1. interstitial Ni in amorphous SnO2, total cell charge +3, mean over cells of the lowest-energy site: r²SCAN (remark: a learned potential made the glass) net atomic charge of Ni from Bader analysis 1.44 e, N↑ − N↓ 1 μB
2. cubic AsGa, Au substitutional on Ga, charge 0, spin 1, about C3v symmetry, nucleus: Au with 4 As at 2.47 to 2.53 Å, part of the defect and with the most spin: PBEsol on HSE06 geometries (remark: transition-metal guests' couplings missed their lab check; the ground state is unsure; sensitive to the k-mesh; the orbital term is left out, and may be large) ¹⁹⁷Au Fermi contact term a_iso -15.8 MHz, gold-197 anisotropic hf parameter b (A∥ = a + 2b) -4.52 MHz
3. amorphous Ga-Zn oxide (Ga:Zn = 1:2), O atom (bonded to 2 Ga and 2 Zn at 1.89 to 2.21 Å), defect-free, quenched sample 7: r²SCAN (remark: such values missed their lab check; a learned potential made the glass) ¹⁷O quadrupole coupling C_Q (eQV_zz/h) -3.05 MHz, EFG asymmetry parameter η 0.18
4. S-decorated V_O near the interface between amorphous SiO2 and monolayer MoS2, 1.8 Å into the a-SiO2 from interface 1: HSE06+D3(BJ) (remark: one site in one model; includes a wider rearrangement of the stack; not checked against measurements) energy released on binding a free S atom, Fermi level at the valence band maximum of monolayer MoS2 4.75 eV